Calculated properties

Ca3Ir (Pnma) by r²SCAN => Ca 3d contribution to N(E_F) in states per eV per Ca atom 0.28, Ir 5d contribution to N(E_F) in states per eV per Ir atom 0.22